crystal, symmetry, functional, C11 [GPa], C12 [GPa], C13 [GPa], C33 [GPa], C44 [GPa]
PtAu2Zn, I-4m2, MACE-MPA-0 (machine-learned potential), 152.7, 163.8, 130.5, 172.7, 32.25
AgCuSn2, P4/mmm, PET-MAD-S 1.6 (machine-learned potential), 99.50, 52.63, 54.89, 99.00, -5.88